Computed values

CaPtWO6 (calcium platinum tungsten oxide) (P312)
functional: MN15-L
hole effective mass (harmonic mean over directions): 1.869 m0